Computed values

compound & symmetry & system & theory & remark & mean Fermi velocity [10⁵ m/s] \\
\hline
tetragonal Ag$_{3}$Cu & P4/mmm, tetragonal & - & HSE03 & doubtful & 13.66 \\
Pt3Cd & Pm-3m & - & GGA-PBEsol & doubtful & 3.999 \\
tetragonal RbCoSe$_{2}$ & I-4m2, tetragonal & - & WC & doubtful & 3.027 \\
tetragonal Pd$_{2}$AuIn & P4/mmm, tetragonal & - & LDA & doubtful & 5.377 \\
orthorhombic HfSi & Cmcm, orthorhombic & - & MS-B86bl & doubtful & 5.425 \\
cubic HfAu$_{2}$In & Fm-3m, cubic & - & SCAN & doubtful & 8.677 \\
CuSi & Immm & at 10 GPa & r²SCAN & doubtful & 8.411 \\
cubic ScZrRuCo & F-43m, cubic & fixed ScZrRuIr cell & LDA & doubtful & 3.503 \\
cubic Ti$_{3}$Ga & Pm-3m, cubic & - & r²SCAN-L & doubtful & 1.966 \\
tetragonal HfPtCu$_{2}$ & P4/mmm, tetragonal & - & SCAN & doubtful & 3.432 \\
L12 PtPd$_{3}$ & Pm-3m, cubic & -1% (001) biaxial strain & LDA & doubtful & 2.557 \\
cubic Zn$_{3}$Ge & Pm-3m, cubic & - & LDA (VWN) & doubtful & 12.47 \\
orthorhombic CsAs & Cmcm, orthorhombic & - & HSE03 & doubtful & 4.202 \\
tetragonal ZrIr$_{2}$Ga & P4/mmm, tetragonal & - & vdW-DF2 & doubtful & 5.260 \\
Ni2CuIn & P4/mmm & - & r²SCAN & doubtful & 4.123 \\
tetragonal Nb$_{2}$CuSn & P4/mmm, tetragonal & - & HSE12s & doubtful & 5.407 \\
tetragonal ZrGa$_{2}$Al & P4/mmm, tetragonal & - & GGA-PBEsol & doubtful & 6.889 \\
tetragonal MgCuPd$_{2}$ & P4/mmm, tetragonal & - & GGA-PBEsol & - & 7.256 \\
rhombohedral BaIrNiCu & R3m, rhombohedral & -0.8% (0001) biaxial strain & r²SCAN+rVV10 & doubtful & 3.253 \\
cubic RhGa$_{3}$ & Pm-3m, cubic & - & GGA-PBEsol & doubtful & 4.233 \\
tetragonal WZn$_{2}$Ag & P4/mmm, tetragonal & - & r²SCAN & doubtful & 7.835 \\
AuCu I & - & -1.6% uniaxial strain parallel to [001] & N12 & doubtful & 9.864 \\
WAl2Cu & P4/mmm & on the lattice of WPt2Cu & LDA & doubtful & 5.526 \\
tetragonal Mg$_{2}$ZrIn & P4/mmm, tetragonal & - & GGA-PBEsol & doubtful & 4.207 \\
tetragonal MgCd$_{2}$Sn & P4/mmm, tetragonal & - & MS1 & doubtful & 11.52 \\
ZnAl & R-3m & - & r²SCAN & doubtful & 11.91 \\
monoclinic WMoAl$_{2}$ & Pm, monoclinic & - & GGA-PBEsol & doubtful & 4.898 \\
La2ScCu & P4mm & - & LDA & - & 2.842 \\
tetragonal Lu$_{2}$PdAg & P4/mmm, tetragonal & - & BLYP+U & doubtful & 5.194 \\
cubic V$_{2}$MoFe & Fm-3m, cubic & - & LDA & doubtful & 2.564 \\
tetragonal Ta$_{2}$NbIn & P4/mmm, tetragonal & fixed Zr$_{2}$NbIn cell & WC & doubtful & 3.360 \\
tetragonal Pd$_{2}$CuIn & P4/mmm, tetragonal & fixed Ag$_{2}$CuIn cell & WC & doubtful & 4.448 \\